Relaxed structures from a DFT study of Al on Si's site next to S on O's site in SiO2 (P3221)

They can include metastable forms, forms that only their symmetry keeps from distorting, and reference structures, such as a clean host or a free molecule. Many lattices were held, and may come from another functional. Learned potentials proposed many of the starting structures, and made any amorphous part.

A supercell with the defect (1 Al, 47 O, 1 S and 23 Si atoms, charge +2, net moment 1 μB), relaxed in r2SCAN:
72
Lattice="0 -8.5203 -5.416 0 8.5203 -5.416 9.8384 0 -5.416" pbc="T T T"
O 8.276 0.506 -13.769
O 9.146 2.971 -13.573
O 6.332 -1.129 -13.309
Si 9.786 4.185 -12.742
Si 9.61 -4.113 -12.605
Si 7.203 0.043 -12.633
O 8.831 5.346 -12.172
O 8.698 -2.875 -12.091
O 6.292 1.269 -12.108
O 5.604 3.68 -11.393
O 3.241 -0.609 -11.301
O 8.019 -0.474 -11.341
Si 8.674 6.437 -10.944
Si 3.788 -2.056 -10.761
Si 8.607 -1.872 -10.833
Si 6.19 2.282 -10.835
O 7.72 -6.212 -10.238
O 5.252 -1.825 -10.16
O 7.648 2.582 -10.205
O 0.351 1.235 -10.009
O 2.815 2.754 -9.97
O 7.59 5.967 -9.846
O 5.218 1.689 -9.686
O 2.751 -2.569 -9.648
O 7.734 -2.514 -9.644
Si 8.766 -6.741 -9.164
Si 1.279 -2.281 -9.052
Si 6.27 -2.292 -9.004
Si 8.622 2.129 -9.002
Si 6.227 6.23 -9.012
Si 3.824 2.027 -8.94
O 0.747 -3.641 -8.386
O 3.206 0.651 -8.363
O 8.114 0.729 -8.365
O 5.826 -3.687 -8.338
O 5.796 4.852 -8.297
O 3.8 -5.295 -7.898
O 1.341 -1.127 -7.916
O 6.284 -1.149 -7.865
O 8.687 3.229 -7.806
O 3.982 3.051 -7.697
Si 4.801 -4.239 -7.232
Si 2.244 0.023 -7.235
Si 7.193 0.02 -7.243
Si 4.872 4.254 -7.111
O 3.842 -3.056 -6.667
O 1.272 1.122 -6.561
O 3.875 5.422 -6.579
O 6.205 1.077 -6.529
S 0.51 -7.321 -6.175
O 8.211 -0.663 -6.161
O 0.881 3.656 -6.143
O 3.14 -0.59 -6.008
O 0.653 -4.58 -5.914
O 5.766 3.652 -5.903
Si 3.754 -1.97 -5.503
Si 6.187 2.19 -5.358
Si 1.286 2.26 -5.408
O 2.76 2.427 -4.788
O 0.284 6.681 -4.848
Al 1.821 -4.424 -4.695
O 0.224 -1.559 -4.728
O 5.064 -1.796 -4.627
O 2.555 -2.684 -4.501
O 5.192 1.704 -4.166
O 0.265 1.897 -4.207
Si 1.232 -2.096 -3.638
Si 3.729 2.046 -3.564
O 0.898 -3.664 -3.159
O 3.065 0.804 -2.73
O 1.465 -1.169 -2.377
Si 2.313 -0.016 -1.599

A supercell with the defect (1 Al, 47 O, 1 S and 23 Si atoms, charge +2, net moment 1 μB), relaxed in HSE06:
72
Lattice="0 -8.5203 -5.416 0 8.5203 -5.416 9.8384 0 -5.416" pbc="T T T"
O 8.293 0.517 -13.757
O 9.161 2.977 -13.589
O 6.343 -1.111 -13.328
Si 9.794 4.18 -12.745
Si 9.619 -4.113 -12.599
Si 7.214 0.046 -12.635
O 8.84 5.333 -12.166
O 8.701 -2.885 -12.082
O 6.309 1.267 -12.102
O 5.614 3.671 -11.406
O 3.236 -0.618 -11.31
O 8.019 -0.487 -11.348
Si 8.67 6.428 -10.949
Si 3.783 -2.059 -10.762
Si 8.598 -1.881 -10.831
Si 6.191 2.279 -10.837
O 7.711 -6.216 -10.223
O 7.636 2.585 -10.19
O 5.234 -1.814 -10.146
O 0.341 1.235 -10.028
O 2.807 2.764 -9.958
O 7.571 5.972 -9.866
O 2.737 -2.574 -9.665
O 7.713 -2.518 -9.654
O 5.204 1.692 -9.703
Si 8.77 -6.738 -9.165
Si 1.277 -2.278 -9.054
Si 6.261 -2.282 -9.003
Si 8.622 2.134 -9
Si 6.226 6.24 -9.015
Si 3.825 2.039 -8.942
O 0.755 -3.628 -8.369
O 3.212 0.67 -8.354
O 8.117 0.742 -8.354
O 5.818 -3.67 -8.33
O 5.815 4.87 -8.282
O 3.806 -5.29 -7.904
O 1.356 -1.115 -7.935
O 6.292 -1.139 -7.873
O 8.705 3.232 -7.809
O 4.003 3.065 -7.709
Si 4.803 -4.24 -7.231
Si 2.254 0.025 -7.239
Si 7.202 0.019 -7.241
Si 4.889 4.258 -7.11
O 3.843 -3.071 -6.649
O 3.893 5.419 -6.572
O 1.281 1.108 -6.55
O 6.218 1.064 -6.513
S 0.513 -7.321 -6.177
O 8.223 -0.677 -6.178
O 0.887 3.641 -6.155
O 3.149 -0.601 -6.024
O 0.657 -4.584 -5.912
O 5.776 3.64 -5.909
Si 3.749 -1.974 -5.5
Si 6.187 2.183 -5.354
Si 1.283 2.252 -5.409
O 2.748 2.425 -4.777
O 0.268 6.67 -4.838
Al 1.818 -4.418 -4.696
O 0.205 -1.566 -4.715
O 5.046 -1.799 -4.612
O 2.542 -2.675 -4.506
O 5.18 1.705 -4.174
O 0.252 1.896 -4.22
Si 1.226 -2.095 -3.638
Si 3.725 2.05 -3.563
O 0.903 -3.658 -3.154
O 3.063 0.816 -2.72
O 1.466 -1.16 -2.388
Si 2.315 -0.019 -1.604

A supercell with the defect (1 Al, 47 O, 1 S and 23 Si atoms, charge +2, net moment 1 μB), relaxed in PBEsol:
72
Lattice="0 -8.5203 -5.416 0 8.5203 -5.416 9.8384 0 -5.416" pbc="T T T"
O 8.264 0.481 -13.79
O 9.118 2.958 -13.549
O 6.314 -1.149 -13.283
Si 9.773 4.183 -12.735
Si 9.61 -4.119 -12.614
Si 7.194 0.04 -12.631
O 8.819 5.368 -12.188
O 8.7 -2.868 -12.103
O 6.275 1.277 -12.12
O 5.615 3.704 -11.383
O 3.227 -0.57 -11.274
O 8.023 -0.456 -11.327
Si 8.688 6.45 -10.94
Si 3.795 -2.029 -10.764
Si 8.614 -1.868 -10.831
Si 6.199 2.29 -10.837
O 7.722 -6.194 -10.257
O 5.274 -1.787 -10.177
O 7.678 2.589 -10.234
O 0.354 1.243 -10.008
O 2.824 2.725 -10.006
O 7.617 5.96 -9.828
O 5.248 1.692 -9.661
O 2.781 -2.579 -9.633
O 7.748 -2.529 -9.634
Si 8.757 -6.745 -9.169
Si 1.296 -2.287 -9.051
Si 6.271 -2.297 -9.006
Si 8.628 2.121 -9.007
Si 6.236 6.219 -9.009
Si 3.828 2.023 -8.942
O 0.755 -3.664 -8.404
O 5.802 -3.709 -8.371
O 3.225 0.631 -8.365
O 8.112 0.71 -8.381
O 5.8 4.824 -8.314
O 3.778 -5.328 -7.863
O 1.337 -1.14 -7.898
O 6.281 -1.177 -7.833
O 8.668 3.221 -7.8
O 3.937 3.065 -7.696
Si 4.789 -4.246 -7.234
Si 2.247 0.022 -7.23
Si 7.188 0.02 -7.239
Si 4.853 4.263 -7.116
O 3.817 -3.056 -6.68
O 1.262 1.133 -6.574
O 3.869 5.462 -6.604
O 6.182 1.085 -6.545
S 0.482 -7.295 -6.187
O 8.221 -0.631 -6.137
O 0.871 3.676 -6.119
O 3.139 -0.575 -5.983
O 0.649 -4.609 -5.917
O 5.739 3.665 -5.889
Si 3.759 -1.97 -5.501
Si 6.176 2.194 -5.358
Si 1.292 2.265 -5.405
O 0.313 6.694 -4.86
O 2.782 2.444 -4.805
Al 1.829 -4.44 -4.699
O 0.241 -1.547 -4.734
O 5.089 -1.789 -4.644
O 2.571 -2.697 -4.482
O 0.29 1.881 -4.183
O 5.202 1.684 -4.148
Si 1.234 -2.105 -3.626
Si 3.724 2.029 -3.56
O 0.893 -3.688 -3.168
O 3.034 0.77 -2.762
O 1.437 -1.197 -2.335
Si 2.277 -0.005 -1.585

A supercell with the defect (1 Al, 47 O, 1 S and 23 Si atoms, charge +2, net moment 1 μB), relaxed in RPBE:
72
Lattice="0 -8.5203 -5.416 0 8.5203 -5.416 9.8384 0 -5.416" pbc="T T T"
O 8.238 0.461 -13.816
O 9.084 2.943 -13.516
O 6.282 -1.164 -13.253
Si 9.755 4.179 -12.722
Si 9.605 -4.12 -12.618
Si 7.18 0.035 -12.629
O 8.783 5.358 -12.182
O 8.692 -2.862 -12.11
O 6.259 1.281 -12.125
O 5.627 3.721 -11.371
O 3.254 -0.548 -11.269
O 8.031 -0.443 -11.324
Si 8.676 6.443 -10.927
Si 3.8 -2.026 -10.768
Si 8.622 -1.862 -10.829
Si 6.21 2.296 -10.835
O 7.731 -6.168 -10.268
O 7.705 2.59 -10.253
O 5.295 -1.8 -10.204
O 0.371 1.245 -9.988
O 2.853 2.726 -10.036
O 7.632 5.943 -9.786
O 2.794 -2.572 -9.621
O 7.766 -2.535 -9.623
O 5.274 1.689 -9.642
Si 8.744 -6.746 -9.166
Si 1.295 -2.291 -9.052
Si 6.274 -2.31 -9.011
Si 8.634 2.109 -9.005
Si 6.228 6.217 -9.002
Si 3.833 2.013 -8.948
O 0.757 -3.682 -8.419
O 5.803 -3.733 -8.385
O 3.219 0.61 -8.39
O 8.105 0.691 -8.388
O 5.76 4.81 -8.341
O 1.317 -1.148 -7.884
O 3.764 -5.343 -7.834
O 6.249 -1.184 -7.835
O 8.65 3.216 -7.795
O 3.902 3.049 -7.684
Si 4.788 -4.248 -7.23
Si 2.24 0.024 -7.235
Si 7.167 0.012 -7.24
Si 4.824 4.26 -7.122
O 3.817 -3.044 -6.686
O 1.256 1.148 -6.585
O 6.164 1.094 -6.555
O 3.832 5.464 -6.618
S 0.507 -7.294 -6.18
O 8.185 -0.64 -6.119
O 0.865 3.692 -6.099
O 3.144 -0.554 -5.979
O 0.657 -4.593 -5.92
O 5.733 3.684 -5.894
Si 3.771 -1.953 -5.503
Si 6.177 2.208 -5.365
Si 1.296 2.271 -5.399
O 0.318 6.693 -4.871
O 2.795 2.466 -4.808
Al 1.846 -4.44 -4.704
O 5.116 -1.754 -4.665
O 0.258 -1.532 -4.735
O 2.595 -2.691 -4.459
O 0.309 1.861 -4.163
O 5.217 1.689 -4.14
Si 1.237 -2.107 -3.616
Si 3.731 2.03 -3.558
O 0.886 -3.697 -3.163
O 3.046 0.741 -2.792
O 1.426 -1.205 -2.312
Si 2.294 -0.009 -1.591
